Calculated properties

| Crystal | System | Theory | Remark | Shortest distance from the molecule's Cl to the surface's H [Å] | Shortest distance from the molecule's Hf to an inhibitor's S [Å] | Shortest distance from the molecule's Hf to the surface's N [Å] | Height of the precursor's Hf above the undisturbed layer's top heavy atom [Å] | Net Bader charge of the adsorbed molecule [e] |
|---|---|---|---|---|---|---|---|---|
| a-Si<sub>3</sub>N<sub>4</sub> with 4.3 NH<sub>2</sub>/nm² and 4.3 NH/nm² | HfCl4 adsorbed on a full inhibitor layer of 1,2-ethanedithiol (bound by ethanedithiol + NH2* → C2H5S2* + NH3; 3.4 per nm²), less one molecule per cell,, cell footprint 1.16 nm² | r2SCAN+rVV10 | one patch of a glass that a learned potential made; the reference layer relaxed to a lower form; the slab has a lower form | 2.25 | 2.71 | 2.38 | -1.4 | -0.16 |